DFT results

Cu2SnSiP4 (space group I-4, No. 82) by DFT-HSE06 -> calculated band-gap energy 0.00 eV
Zr4NiPdP2 (space group Pm, No. 6) by DFT-r2SCAN -> calculated band-gap energy 0.00 eV
C2N2Te3 (space group Pnma), at 1 GPa by r2SCAN+rVV10 -> calculated band-gap energy 1.63 eV
CdO (space group Fm-3m) by HSE03 -> calculated band-gap energy 0.65 eV [experimental value: optical gap 2.29 eV (polycrystal, direct, Burstein-shifted, electron concentration 0.9 to 1.6e20 cm-3, photocurrent quantum yield spectra)]